First-principles data

crystal  space group  system  method  remark  result
Ta4Nb4CN3  P3m1  neutral N vacancy (site 1 of 3), 48-atom cell  HISS  -  N(E) within ~0.4 eV of EF 0.367 states/eV per atom
B2 WMo  -  Nb_W center, 12.5% Nb  r2SCAN+rVV10  -  N(E) within ~0.4 eV of EF 0.474 states/eV per atom
Au4In7Bi  P-43m  -  r2SCAN  -  N(E) within ~0.4 eV of EF 0.326 states/eV per atom
NbNiSn  #216  -  HSE06  -  N(E) within ~0.4 eV of EF 0.762 states/eV per atom
RuPtNiAl3  #99  V_Ni[0] center, 24-atom cell  PBEsol  -  N(E) within ~0.4 eV of EF 0.343 states/eV per atom
NbWS4  #8  -  r2SCAN+D3(BJ)  -  N(E) within ~0.4 eV of EF 0.354 states/eV per atom
PtPdAgGa  P4mm  Zn substituting for Pt, 25% Zn  r2SCAN+D3(BJ)+SOC  -  N(E) within ~0.4 eV of EF 0.304 states/eV per atom
ScZrGa4  #216  W_Zr center, 1 in 4  HSE06  -  N(E) within ~0.4 eV of EF 0.283 states/eV per atom
Ag2CuSnSe4  #121  Ag_Sn[0] center, 32-atom cell  HSE06  -  N(E) within ~0.4 eV of EF 0.475 states/eV per atom
Fe2Si3  #164  V_Si[0] center (6-fold site), 30-atom cell  mBEEF  -  N(E) within ~0.4 eV of EF 0.535 states/eV per atom; spin polarization near the Fermi level -3.48 %; max. atomic spin moment ms 1.305 Bohr magnetons
Zr2N2Te  P-3m1  Nb substituting for Zr, 1 in 12  r2SCAN+SOC  -  N(E) within ~0.4 eV of EF 0.146 states/eV per atom
Hf2CN  #25  O_N center (site 3 of 4), 1 in 8  PBEsol  -  N(E) within ~0.4 eV of EF 0.204 states/eV per atom
Hf2ZrFe4Ge4  #12  Zr_Hf[0] center, 33-atom cell  r2SCAN+rVV10  doubtful: the cells may differ in a second way, such as a distortion that only some of them made, so their differences needn't come from the stated change  N(E) within ~0.4 eV of EF 0.499 states/eV per atom; spin polarization near the Fermi level -33.58 %
Ca2AlO4  #139  Ca_i[0] center, 35-atom cell  mBEEF  -  N(E) within ~0.4 eV of EF 0.627 states/eV per atom
Ba5Al5P  P-6m2  neutral Ba vacancy (9-fold site), 44-atom cell  r2SCAN+SOC  -  N(E) within ~0.4 eV of EF 0.301 states/eV per atom
LaTa2Ge2C  #123  -  r2SCAN  -  N(E) within ~0.4 eV of EF 0.515 states/eV per atom